DFT results

Formula	System	Theory	Remark	Result
amorphous InGaZnO_x (In/Ga/Zn molar ratio 2/1/2)	O atom (bonded to 1 In, 1 Ga and 1 Zn; 3.72 Å from the defect) at an O vacancy holding two H (charge +2; as one H on metal and a hydroxyl; the missing O was bonded to 2 In and 1 Zn; nearest metals In at 1.8 Å, Zn at 2.5 Å, Zn at 2.7 Å, In at 2.8 Å and Zn at 3.2 Å)	LAK on r2SCAN geometries	such values missed their lab check; a learned potential made the glass; the structure isn't a minimum in HSE06; includes a lasting rearrangement of the glass	electric quadrupole coupling constant C_Q of the O-17 nucleus 5.24 MHz
amorphous InGaZnO_x (In/Ga/Zn molar ratio 1/3/2)	O atom (bonded to 1 In and 2 Ga; 3.39 Å from the defect) at interstitial H (charge -1; as a hydroxyl; nearest metals Ga at 2.3 Å, Zn at 2.5 Å, Zn at 3.0 Å, In at 3.2 Å and Zn at 3.4 Å)	LAK on r2SCAN geometries	such values missed their lab check; a learned potential made the glass; metals trap two of the electrons, and in HSE06 such forms are almost never as stable as charge +1	electric quadrupole coupling constant C_Q of the O-17 nucleus -3.59 MHz
amorphous InGaZnO_x (In/Ga/Zn molar ratio 1/1/2)	O atom (bonded to 2 Ga and 2 Zn; 3.46 Å from the defect) at interstitial H (charge +1; as a hydroxyl; nearest metals Ga at 2.5 Å, Zn at 2.6 Å, Ga at 2.7 Å, In at 2.7 Å and In at 2.8 Å)	LAK on r2SCAN geometries	such values missed their lab check; a learned potential made the glass; includes a lasting rearrangement of the glass	electric quadrupole coupling constant C_Q of the O-17 nucleus 2.31 MHz
amorphous Ga-Zn oxide (Ga:Zn = 2:1)	O atom (bonded to 2 Ga and 1 Zn; 3.14 Å from the defect) at an O vacancy holding one H (charge -1; as H on metal; the missing O was bonded to 2 Ga and 1 Zn; nearest metals Ga at 1.7 Å, Zn at 2.0 Å, Ga at 2.5 Å, Zn at 3.0 Å and Ga at 3.1 Å)	LAK on r2SCAN geometries	such values missed their lab check; a learned potential made the glass; metals trap two of the electrons	electric quadrupole coupling constant C_Q of the O-17 nucleus 5.01 MHz
amorphous InGaZnO_x (In/Ga/Zn molar ratio 3/2/1)	O atom (bonded to 2 In and 1 Ga; to 2 In and 2 Ga without the defect; 2.69 Å from the defect) at an O vacancy holding one H (charge -1; as H on metal; the missing O was bonded to 1 In, 1 Ga and 1 Zn; nearest metals Zn at 1.9 Å, Ga at 1.9 Å, In at 2.2 Å, Ga at 3.2 Å and In at 3.7 Å)	LAK on r2SCAN geometries	such values missed their lab check; a learned potential made the glass; metals trap two of the electrons, and in HSE06 such forms are almost never as stable as charge +1	electric quadrupole coupling constant C_Q of the O-17 nucleus -3.51 MHz
amorphous In-Ga-Zn oxide (In:Ga:Zn = 1:3:6)	O atom (bonded to 2 Ga and 1 Zn; 3.24 Å from the defect) at interstitial H (charge -1; as a hydroxyl; nearest metals Zn at 2.4 Å, In at 2.6 Å, Ga at 2.6 Å, Ga at 2.6 Å and Zn at 2.7 Å)	LAK on r2SCAN geometries	such values missed their lab check; a learned potential made the glass; metals trap two of the electrons, and in HSE06 such forms are almost never as stable as charge +1	electric quadrupole coupling constant C_Q of the O-17 nucleus 5.20 MHz
amorphous In-Ga oxide (In:Ga = 1:1)	O atom (bonded to 2 In and 1 Ga; 3.85 Å from the defect) at two interstitial H from a split H2 (charge 0; as one H on metal and a hydroxyl; the metals nearest to either H are In at 1.8 Å, Ga at 2.3 Å, In at 2.7 Å, In at 2.7 Å and In at 2.8 Å)	LAK on r2SCAN geometries	such values missed their lab check; a learned potential made the glass; the sign means little, as η is near 1	electric quadrupole coupling constant C_Q of the O-17 nucleus -5.35 MHz
amorphous oxide of In and Zn in the atomic ratio 5:1	O atom (bonded to 3 In and 1 Zn; 2.58 Å from the defect) at an O vacancy holding one H (charge +1; as H on metal; the missing O was bonded to 3 In and 1 Zn; nearest metals In at 1.8 Å, In at 2.0 Å, Zn at 2.2 Å, In at 2.4 Å and In at 3.4 Å)	r²SCAN	such values missed their lab check; a learned potential made the glass; includes a lasting rearrangement of the glass	electric quadrupole coupling constant C_Q of the O-17 nucleus 3.05 MHz; quadrupolar asymmetry 0.50
amorphous oxide of In and Ga in the atomic ratio 1:5	O atom (bonded to 2 In and 1 Ga at 1.80 to 2.15 Å), defect-free, quenched sample 3	r²SCAN	such values missed their lab check; a learned potential made the glass	electric quadrupole coupling constant C_Q of the O-17 nucleus 5.13 MHz; quadrupolar asymmetry 0.80
amorphous oxide of In and Zn in the atomic ratio 2:1	O atom (bonded to 3 In and 1 Zn; 2.80 Å from the defect) at an O vacancy (charge +2; the missing O was bonded to 3 In; nearest metals In at 2.3 Å, In at 2.3 Å, In at 2.4 Å, Zn at 3.1 Å and In at 3.6 Å)	r²SCAN	such values missed their lab check; a learned potential made the glass	electric quadrupole coupling constant C_Q of the O-17 nucleus 2.75 MHz; quadrupolar asymmetry 0.65
amorphous Ga₂O₃	O atom (bonded to 3 Ga; 2.89 Å from the defect) (the lower in coupling of 2 such) at interstitial H (charge -1; as a hydroxyl; nearest metals Ga at 2.5 Å, Ga at 2.6 Å, Ga at 2.9 Å, Ga at 3.2 Å and Ga at 3.2 Å)	HSE06 on r2SCAN geometries	such values missed their lab check; a learned potential made the glass; it may ionize in a larger cell; metals trap two of the electrons	electric quadrupole coupling constant C_Q of the O-17 nucleus 5.51 MHz
amorphous In-Zn oxide (In:Zn = 1:2)	O atom (bonded to 2 In and 2 Zn; 2.70 Å from the defect) at interstitial H (charge -1; as H on metal; nearest metals In at 1.9 Å, In at 2.0 Å, Zn at 2.8 Å, In at 2.9 Å and Zn at 3.1 Å)	LAK on r2SCAN geometries	such values missed their lab check; a learned potential made the glass; usually not the lowest form at this charge	electric quadrupole coupling constant C_Q of the O-17 nucleus -2.25 MHz
amorphous oxide of In and Zn in the atomic ratio 1:3	O atom (bonded to 1 In and 3 Zn; 3.12 Å from the defect) at an O vacancy with one H 3.4 Å away (charge -1; as H on metal; the missing O was bonded to 4 Zn; the metals nearest to the vacant site are In at 1.8 Å, Zn at 1.9 Å, Zn at 1.9 Å, Zn at 2.7 Å and Zn at 3.1 Å)	LAK on r2SCAN geometries	such values missed their lab check; a learned potential made the glass; it may ionize in a larger cell; metals trap two of the electrons, and in HSE06 such forms are almost never as stable as charge +1	electric quadrupole coupling constant C_Q of the O-17 nucleus -1.44 MHz
amorphous InGaZnO_x (In/Ga/Zn molar ratio 1/4/1)	O atom (bonded to 1 In, 1 Ga and 1 Zn; 3.45 Å from the defect) at an O vacancy holding two H (charge +2; as one H on metal and a hydroxyl; the missing O was bonded to 1 In, 1 Ga and 1 Zn; nearest metals Ga at 2.1 Å, Zn at 2.2 Å, In at 2.7 Å, Ga at 2.8 Å and Zn at 3.1 Å)	LAK on r2SCAN geometries	such values missed their lab check; a learned potential made the glass	electric quadrupole coupling constant C_Q of the O-17 nucleus 5.11 MHz
amorphous In-Ga-Zn oxide (In:Ga:Zn = 1:1:4)	O atom (bonded to 2 Ga and 2 Zn; 3.85 Å from the defect) at interstitial H (charge -1; as a hydroxyl; nearest metals Zn at 2.3 Å, Zn at 2.5 Å, Zn at 2.5 Å, Zn at 2.6 Å and Ga at 2.9 Å)	HSE06 on r2SCAN geometries	such values missed their lab check; a learned potential made the glass; it may ionize in a larger cell; metals trap two of the electrons, and in HSE06 such forms are almost never as stable as charge +1; includes a lasting rearrangement of the glass; the sign means little, as η is near 1	electric quadrupole coupling constant C_Q of the O-17 nucleus 2.33 MHz
amorphous Ga-Zn oxide (Ga:Zn = 1:2)	O atom (bonded to 1 Ga and 2 Zn; 2.93 Å from the defect) at interstitial H (charge -1; as a hydroxyl; nearest metals Ga at 2.3 Å, Zn at 2.4 Å, Zn at 2.6 Å, Zn at 2.7 Å and Zn at 3.0 Å)	r²SCAN	such values missed their lab check; a learned potential made the glass; metals trap two of the electrons, and in HSE06 such forms are almost never as stable as charge +1; includes a lasting rearrangement of the glass	electric quadrupole coupling constant C_Q of the O-17 nucleus -4.16 MHz; quadrupolar asymmetry 0.69
amorphous InGaZnO_x (In/Ga/Zn molar ratio 1/2/1)	O atom (bonded to 3 Ga; 3.09 Å from the defect) at interstitial H (charge +1; as a hydroxyl; nearest metals Ga at 2.5 Å, Ga at 2.5 Å, Zn at 2.9 Å, In at 3.0 Å and In at 3.9 Å)	r²SCAN	such values missed their lab check; a learned potential made the glass	electric quadrupole coupling constant C_Q of the O-17 nucleus 4.05 MHz; quadrupolar asymmetry 0.81
amorphous oxide of Ga and Zn in the atomic ratio 5:1	O atom (bonded to 3 Ga; 2.76 Å from the defect) at an O vacancy (charge 0; the missing O was bonded to 3 Ga; nearest metals Ga at 1.6 Å, Ga at 1.7 Å, Ga at 2.1 Å, Zn at 2.8 Å and Ga at 3.0 Å)	LAK on r2SCAN geometries	such values missed their lab check; a learned potential made the glass	electric quadrupole coupling constant C_Q of the O-17 nucleus 3.70 MHz
amorphous In-Ga-Zn oxide (In:Ga:Zn = 2:1:3)	O atom (bonded to 3 In and 1 Ga; to 2 In and 1 Ga without the defect; 2.34 Å from the defect) at an O vacancy with two H 3.6 and 3.9 Å away (charge +2; as one H on metal and a hydroxyl; the missing O was bonded to 1 In and 3 Zn; the metals nearest to the vacant site are Zn at 1.7 Å, Zn at 2.2 Å, Zn at 2.2 Å, In at 2.5 Å and Zn at 3.0 Å)	r²SCAN	such values missed their lab check; a learned potential made the glass	electric quadrupole coupling constant C_Q of the O-17 nucleus 2.76 MHz; quadrupolar asymmetry 0.89
amorphous InGaZnO_x (In/Ga/Zn molar ratio 3/1/1)	O atom (of a hydroxyl; neighbours In at 2.23 Å (which has 6 O), In at 2.24 Å (6 O), Zn at 2.34 Å (6 O); H at 0.974 Å; 0.97 Å from the defect) at interstitial H (charge +1; as a hydroxyl; nearest metals In at 2.4 Å, Zn at 2.5 Å, Zn at 2.6 Å, In at 2.6 Å and In at 2.6 Å)	r²SCAN	such values missed their lab check; a learned potential made the glass	electric quadrupole coupling constant C_Q of the O-17 nucleus -5.79 MHz; quadrupolar asymmetry 0.16
amorphous oxide of In and Ga in the atomic ratio 2:1	O atom (bonded to 3 In; 3.00 Å from the defect) at interstitial H (charge +1; as a hydroxyl; nearest metals In at 2.6 Å, Ga at 2.6 Å, In at 2.7 Å, In at 2.8 Å and In at 3.5 Å)	HSE06 on r2SCAN geometries	such values missed their lab check; a learned potential made the glass	electric quadrupole coupling constant C_Q of the O-17 nucleus 2.82 MHz
amorphous InGaZnO_x (In/Ga/Zn molar ratio 2/3/1)	O atom (bonded to 1 In and 2 Ga; 3.40 Å from the defect) at interstitial H (charge -1; as H on metal; nearest metals Ga at 1.7 Å, Zn at 1.8 Å, Ga at 2.7 Å, Ga at 3.1 Å and In at 3.2 Å)	HSE06 on r2SCAN geometries	such values missed their lab check; a learned potential made the glass; usually not the lowest form at this charge	electric quadrupole coupling constant C_Q of the O-17 nucleus 6.13 MHz
amorphous In-Ga-Zn oxide (In:Ga:Zn = 5:1:6)	O atom (bonded to 3 In and 1 Ga; 3.12 Å from the defect) at interstitial H (charge +1; as a hydroxyl; nearest metals In at 2.6 Å, Zn at 2.7 Å, In at 2.8 Å, In at 2.8 Å and Ga at 2.9 Å)	HSE06 on r2SCAN geometries	such values missed their lab check; a learned potential made the glass	electric quadrupole coupling constant C_Q of the O-17 nucleus -1.92 MHz
amorphous InGaZnO_x (In/Ga/Zn molar ratio 4/1/1)	O atom (bonded to 2 In and 1 Ga; 3.64 Å from the defect) at an O vacancy (charge 0; the missing O was bonded to 4 In; nearest metals In at 1.9 Å, In at 2.2 Å, In at 2.3 Å, In at 2.7 Å and In at 3.9 Å)	HSE06 on r2SCAN geometries	such values missed their lab check; a learned potential made the glass	electric quadrupole coupling constant C_Q of the O-17 nucleus 6.28 MHz